Simulation summary

Task: estimate the HSE result for the BaGe2P2(0 0 1) surface (space group #105) (terminated by a half layer of Ba over 2 Ge, from the bulk band edges).
Answer: E_vac − E_VBM 4.13 eV

Q: What does HSE give for the Cu2GaAlSe4(1 0 3) surface (space group #121) (terminated by a half layer of Cu over Se and Ga, from the bulk band edges)?
A: The E_vac − E_VBM is 5.50 eV.